Computed values

r2SCAN run on B2C2La (P4/mbm), dilute limit of Cu doping (remark: it replaces B; with a chemical potential of -0.83 eV for the replaced atom) finished: enthalpy of solution from the pure element = 2.44 eV
r2SCAN+U run on Cs2Fe2K4O5 (C2/m), (11-1) face, outermost layer Cs, subsurface K finished: E_surf = 0.28 J m⁻²
r2SCAN run on AgInTh (P63/mmc), V_Ag^{0}, at the Ag-rich extreme finished: energy of formation = 1.01 eV
r2SCAN+rVV10 run on MgMn2O8 (P-3m1) finished: calculated monolayer energy gap = 2.10 eV
r2SCAN+rVV10 with HSE06 band edges run on ordered Mg0.5Zn0.5Se (Pna21), V_Mg, in the growth limit that most favours this defect finished: E_f(q = +2, E_F = E_VBM) = 1.03 eV, E_f(q = -1, E_F = E_VBM) = 2.92 eV, E_f(q = -2, E_F = E_VBM) = 4.49 eV
r2SCAN with HSE06 band edges run on F4SrZn (I41/a), Sr_Zn finished: ZPL of the conduction-band-to-defect transition (initial charge state +1) = 5.78 eV, relaxation energy for electron capture in charge state +1 = 2.91 eV, mean phonon energy E_ph for capture of an electron by the +1 charge state = 51 meV, lower bound on the Huang–Rhys factor S for electron capture in charge state +1 = 57.7, classical nonradiative multiphonon (NMP) barrier for electron capture in charge state +1 = 0.70 eV, peak photon energy emitted if electron capture by the +1 charge state is radiative = 2.86 eV
r2SCAN run on Ag2NiO2Se2Sr2 (I4/mmm), (001) face, outermost layer a half layer of Ag, subsurface Se finished: filled surface-state position with respect to the VB maximum = 0.11 eV, mean in-plane tensile surface stress = 0.0 N/m
r2SCAN+rVV10 run on bismuthinite (bismuth(III) sulfide), V_Bi^{0}, Bi-rich growth conditions, 4c site at fractional coordinates (0.01, 0.25, 0.17) finished: formation energy before geometry optimization = 4.92 eV, total moment difference (final − initial) = 1 μB
r2SCAN run on zinc sulphide (P63mc) finished: formation energy per atom = -0.98 eV atom⁻¹ [measured: ZnS (zinc blende, F-43m): formation enthalpy = -203 kJ/mol (298 K)]
r2SCAN run on CrNbP (Pnma) finished: formation energy per atom = -0.76 eV atom⁻¹
HSE06 run on LaYxIn1−xO3 (x = 0.875) (Pnma), random solid solution finished: bandgap calculated with spin–orbit coupling (SOC) = 5.95 eV, calculated direct gap E_g^dir = 6.07 eV, calculated bandgap bowing coefficient b = 2.00 eV
r2SCAN+rVV10 run on Sm(NH2SO3)3·H2O (P-1), (001) face, outermost layer O (out of SO), subsurface a half layer of O, H, S (out of SO) and N2HO (remark: 4f levels left out) finished: filled surface-state position with respect to the VB maximum = 0.90 eV, mean in-plane tensile surface stress = -0.2 N/m
r2SCAN run on B2CNp (R-3m) finished: N(E_F) with SOC = 0.32 per eV per atom
r2SCAN run on CdCu2S2SiTe2 (C2), (001) face, outermost layer a half layer of Cd, subsurface Te, from the bulk band edges finished: EA = 3.71 eV
r2SCAN+rVV10 run on (BixSb1−x)2S3 (x = 0.375) (Pnma), random solid solution finished: avg. NN spacing (Bi–S) = 2.75 angstrom, avg. NN spacing (Sb–S) = 2.65 angstrom
r2SCAN+rVV10 run on ordered Sn0.5Ge0.5Se (Pmc21), (110) face, outermost layer Se, subsurface Se and SnGe finished: mean in-plane tensile surface stress = 0.0 N/m